GGA-PBEsol predicts that bismuth at the germanium position in orthorhombic ordered Ge0.25Si0.75O2 (Immm) (1 in 4) (remark: doubtful) has a net μ_spin per cell of 0.926 μ_B.